Computed values

Formula & Space group & System & Theory & Remark & Result \\
\hline
zinc-blende Ge0.5Si0.5 & - & Mg_Si & r²SCAN with HSE06 band edges & - & unpaired electrons (charge -1) 1; unpaired electrons (charge -2) 0.00 \\
rhombohedral sodium lutetium sulfide & R-3m, #166 & Vac_Lu & r²SCAN with HSE06 band edges & further charges may be stable & unpaired electrons (charge +2) 1; unpaired electrons (charge +1) 0.00; unpaired electrons (charge -2) 1; unpaired electrons (charge -3) 0.00 \\
tetragonal Mg2ZnN2 & I4/mmm, #139 & Al_Zn & r²SCAN with HSE06 band edges & - & unpaired electrons (charge +1) 0.00; unpaired electrons (charge 0) 1 \\
KPO3 & P21/c & interstitial H & r²SCAN with HSE06 band edges & - & unpaired electrons (charge +1) 0.00; unpaired electrons (charge 0) 1; unpaired electrons (charge -1) 0.00 \\